Calculated properties

crystal	space group	system	method	remark	result
clean (001)-oriented monoclinic HfO2 surface	-	Ga atom (bonded to 3 C, and to O of the surface) of intact adsorbed GaMe3, surface coverage 0.95 nm⁻²	r2SCAN on r2SCAN+rVV10 geometries	the surface is metastable, as it has a lower form	initial-state Bader charge of Ga (no core hole) 1.35 e; q_Bader(Ga) with the core hole (hole charge included) 1.64 e; adsorbate's uptake of Bader electrons in response to core ionisation (overstates the charge transfer) 0.22
amorphous indium gallium zinc oxide with an atomic ratio of In:Ga:Zn = 4:1:1	-	O atom (bonded to 3 In and 1 Ga; 3.18 Å from the defect) at interstitial H (charge -1; as a hydroxyl; nearest metals In at 2.6 Å, In at 2.7 Å, In at 2.8 Å, Zn at 3.2 Å and In at 3.2 Å)	LAK on r2SCAN geometries	such values missed their lab check; a learned potential made the glass; it may ionize in a larger cell; metals trap two of the electrons, and in HSE06 such forms are almost never as stable as charge +1	NQCC C_Q for ¹⁷O 2.12 MHz
V_O near the orthorhombic Hf0.5Zr0.5O2(100)/amorphous Al2O3 interface	-	2.1 Å into the orthorhombic Hf0.5Zr0.5O2 from interface 1, total charge +1, reaction: H in the O vacancy → the vacancy + H on a nearby anion	HISS	one path at one site in one model; not checked against measurements	barrier for the forward reaction 3.11 eV
the reaction Ir(cod)(Cp)* + O* → Ir(cyclo[CCHCHCHCH])(cod)* + OH* on Ir(111) precovered with 7.4 O per nm²	-	1.61 nm² cell, cod: 1,5-cyclooctadiene	rev-vdW-DF2	this method missed its lab check on clean surfaces' barriers; a lower path, on which other bonds change too, may exist	barrier height from the separately adsorbed reactants 0.73 eV
InP	F-43m	Be on In's site at the In core of the perfect 60° dislocation, Burgers vector 1/2⟨110⟩, line along ⟨110⟩, glide plane (111), core structure: glide set, with a 5/7 ring and a single period, one defect per 16.7 Å of line	HSE06 on r2SCAN geometries	not checked against measurements; includes the potential of a charged line, which depends on the cell	charge transition level ε(+1/-1) at the dislocation core, relative to the bulk VBM 0.53 eV
amorphous gallium zinc oxide with an atomic Ga:Zn ratio of 1:1	-	O atom (neighbours Ga at 1.83 Å (which has 4 O), Zn at 1.87 Å (4 O), Zn at 1.91 Å (4 O)), defect-free, melt-quenched sample 3, broadened by 1 eV, energy scale aligned to the experimental peak of ZnO	r2SCAN with a full core hole	not checked against measurements; a learned potential made the glass	cross section at the 1st of 3 maxima in the O K-edge NEXAFS spectrum 1.18 Mb; O K-edge XAS intensity at the top of peak 2 of 3 (as a cross section) 0.62 Mb; O K-edge XAS peak height (absolute cross section, 3rd of 3 peaks) 0.41 Mb
molybdenum incorporated on the aluminum sublattice at the Σ5 (210) symmetric tilt grain boundary about [001] in CsCl-type RuAl	-	solute coverage 0.84 atoms/nm²	LAK + Landauer transport	the same calculation in r2SCAN missed its lab check on pure metals' clean boundaries; the solute hardly binds there; the solute's site lies off the boundary plane; may not be converged	additional specific resistance due to the solute 0.15 fΩ m²; resistance-area product 2.10 fΩ m²; mean probability of electron backscattering at the interface 73.6 %; G/A (Landauer) 0.3511 ×10¹⁵ S/m²
fluorinated α-Al2O3(0001), with 10.2 F per nm²	-	reaction Al* + 3 F* + 3 CH3COOH(g) → Al vacancy + Al(CH3COO)3(g) + 3 HF(g) at a top Al atom (originally bonded to 3 F and 3 O), in a rebuilt form of the surface, 1.37 nm² cell	rev-vdW-DF2//r2SCAN+rVV10	r2SCAN+rVV10 missed its lab check on which materials etch; the surface has many rebuilt forms, and lower ones may exist	overall reaction energy per removed atom 3.85 eV
6-layer WSe2 stacked AbA BcB AbA BcB CaC AbA from bottom to top	-	atomic planes listed from the bottom, A/B/C for anions and a/b/c for cations	rev-vdW-DF2 with spin-orbit coupling	not checked against measurements	valence-band maximum (VBM) at K vs. vacuum above the slab -5.085 eV; layer-projected weight of the valence band maximum (VBM) on layer 1 from the bottom 0.00 %; layer-projected weight of the valence band maximum (VBM) on layer 2 from the bottom 0.00 %; layer-projected weight of the valence band maximum (VBM) on layer 3 from the bottom 0.00 %; layer-projected weight of the valence band maximum (VBM) on layer 4 from the bottom 0.00 %; layer-projected weight of the valence band maximum (VBM) on layer 5 from the bottom 1 %
the aqueous cleavage of the Si-O bond of Si(C(CH3)3)(CH3)2-OSiH3 (a cluster model of a silylated oxide or low-k film) by HF with H3O⁺	-	3 further explicit waters, etchant at 1 mol/L, its parts already together, direct path with no adduct	ωB97M-V/SMD//B3LYP-D4	this method missed its lab check; the change with temperature is unreliable	activation free energy at 80 °C (largest rise from the reactants or any earlier minimum) 109.7 kJ mol⁻¹; log10 of the Eyring rate constant per bond (s⁻¹) at 80 °C and 1 M preassociated etchant -3.4
cubic carbon	Fd-3m, cubic	N interstitial at the 30° Shockley partial dislocation, Burgers vector 1/6⟨112⟩, line along ⟨110⟩, glide plane (111), core structure: glide set, with its core atoms paired along the line, one defect per 10.1 Å of line	r2SCAN	this method missed its lab check in Si	defect–dislocation interaction energy, attraction counted as positive, Fermi energy 0.07 eV above the valence band edge 4.85 eV; defect–dislocation interaction energy, attraction counted as positive, Fermi energy 4.16 eV above the valence band edge 5.24 eV
CH3CHI on PF3/Ru(0001) at a precoverage of 2.9 PF3/nm²	-	cell cross-section 1.02 nm^2	RPBE//rev-vdW-DF2	the same calculation in rev-vdW-DF2 missed its lab check on clean surfaces; an adsorbed state may be short-lived	energy of formation from CH4(g), HI(g) and H2(g) 3.41 eV; weakening of adsorption relative to the clean surface (positive if weaker) 0.08 eV
m-ZrO2 (001) slab in vacuum (P21/c, 6 cation layers)	-	(2×1) slab cell, clean, 1 La-for-Zr and 1 F-for-O substitutions per 54 Å² surface unit cell, dopants in the subsurface cation layer (second from the surface)	r2SCAN on r2SCAN+rVV10 geometries	not checked against measurements	solution energy of La taking up hexagonal La2O3 and HF and giving off monoclinic ZrO2 and H2O -1.098 eV per La; change in vacuum-level discontinuity on dopant incorporation (surface near the dopants minus remote surface) 0.35 eV
cubic cobalt aluminide	Pm-3m, cubic	interstitial Br, Br2 partial pressure of 1 bar, provided no compound precipitates	r2SCAN+rVV10 on rescaled r2SCAN geometries	not checked against measurements; run without spin, though r2SCAN would give the crystal moments; the small cell strains the interstitial, raising its energy	log10 of the equilibrium concentration of dissolved Br in atoms per host atom at 100 °C -145.5; log10 of the equilibrium concentration of dissolved Br in atoms per host atom at 400 °C -82.7; log10 of the equilibrium concentration of dissolved Br in atoms per host atom at 800 °C -53.5
2H-MoTe2	P63/mmc	Ni on Mo's site, in the growth that favours it most, with chemical potentials relative to the elements of -0.14 eV for Ni and -0.33 eV for Mo	r2SCAN+rVV10 with HSE06 band edges	not checked against measurements	E_f(q = +1, E_F = E_VBM) 1.39 eV; E_f(q = 0, E_F = E_VBM) 1.86 eV; E_f(q = -1, E_F = E_VBM) 2.69 eV; E_form (E_F at midgap) 1.86 eV
the reaction Pt(CH3)(CO)* → Pt(CO)* + CH3* on Pt(111)	-	-	rev-vdW-DF2	this method puts whole depositions too far uphill	surface reaction energy ΔE, each adsorbate in its own cell -0.04 eV
α-cristobalite SiO2(101) with 4.9 Q³ silanols/nm²	-	O atom (in C4H12NO3Si; bonded to O and Si; accepting an H bond from O) of the adsorbed product of the step O-SiH2(NEt2)* + O3 → O-SiH(NEt2)(OOOH)* (earlier: SiH2(NEt2)2 binds at O-H and loses NEt2 as HNEt2), surface coverage 0.61 nm⁻²	r2SCAN ΔSCF on r2SCAN+rVV10 geometries	not checked against measurements; the product may have lower forms	ΔBE_initial(O 1s) vs O bonded to O in gas-phase O3 -1.01 eV
MgZnO2 (Pmc21) with 12.5% of the Zn sites occupied by Ge (2.6×10²¹ cm⁻³)	-	ordered (non-random) alloy, ordered array of neutral dopants, undoped-host r2SCAN cell, site point group Cs, SOC off	HSE06 on r2SCAN geometries	not checked against measurements; the host is distorted throughout the cell; another form is close in energy, and other methods may prefer it	calculated Ge s gap-level centroid, E − E_VBM 1.86 eV; calculated bottom of the Ge s level in the gap, above the valence band edge 1.77 eV; calculated top of the Ge s level in the gap above the valence band edge 1.95 eV; Ge s defect-level occupancy in the gap 100 %; Ge share of the in-gap Ge s level 32 %
Si_i in amorphous Ni55W45	-	relaxed from the largest voids, site-averaged	r2SCAN	not checked against measurements; a learned potential made the glass	solution energy referenced to bulk Si -1.07 eV; solution energy at the saddle point of the lowest-barrier hop, relative to bulk Si 0.48 eV
zinc-blende InAs	F-43m	W on In's site, charge +1, 2 unpaired electrons, no free-carrier scattering, 1e20 defects/cm³	r2SCAN + T-matrix and Boltzmann transport	this method missed its lab check on dopants that give free carriers; leaves out scattering by the defect's spin or reorientation; the host's gap nearly or wholly closes in this functional	lattice thermal conductivity at 300 K with defect scattering from the mass difference only 18.8 W m-1 K-1
cubic RuTi	Pm-3m, cubic	substitutional Sc on the Ti site, chemical potentials bounded by the elemental phases or spontaneous vacancy formation, competing compounds not considered	RPBE on r2SCAN geometries	not checked against measurements	defect formation energy of dissolved Sc, Ru-rich chemical potentials, bulk Sc reference -1.20 eV; defect formation energy of dissolved Sc, Ti-rich chemical potentials, bulk Sc reference 0.28 eV
amorphous InGaZnO4 capped with amorphous Al2O3	-	Al atom (bonded to 4 O at 1.67 to 1.89 Å; 2.7 Å from the defect's centre; 4.1 Å into the amorphous Al2O3 from the interface) at an O vacancy with added N (charge +5; 1.8 Å into the amorphous Al2O3 from the interface) in a stack	PBEsol ΔSCF on HSE06 geometries	atoms' shifts narrowly missed their lab check; one small model of the interface; includes a wider rearrangement of the stack; an unsure alignment; atoms move off their sites; the frozen core made Al's shifts 12% off in test molecules	change in the same atom's Al 2p binding energy on introducing the defect 1.54 eV; Al 2p binding-energy shift excluding final-state screening, vs. the same atom with no defect 1.56 eV; final-state (screening) contribution to the Al 2p binding energy shift relative to the same atom in the defect-free structure -0.02 eV
zinc(II) oxide	-	substitutional N on the O site complexed with substitutional In on the Zn site, charge +1, spin 1/2, about C1 symmetry, nucleus: N with 3 Zn at 1.98 to 2.12 Å and 1 In at 2.07 Å, part of the defect and with the most spin	r2SCAN on HSE06 geometries	in a test radical the isotropic part was over 25% off the all-electron value	a_iso(¹⁴N) 37.9 MHz; ¹⁴N dipolar HFCC A_dip (A∥ = A_iso + 2A_dip) 27.8 MHz
aluminum nitride	-	substitutional Zn on the Al site complexed with substitutional Y on the Al site, charge 0, spin 1/2, about Cs symmetry, nucleus: Al with 4 N at 1.85 to 1.91 Å, 3.38 Å from the atom with the most spin, mean of 2 alike	HSE06	-	spin-up minus spin-down electron count in the atom's Voronoi cell -0.002 electrons; integrated p spin density inside the atomic PAW sphere -0.001 electrons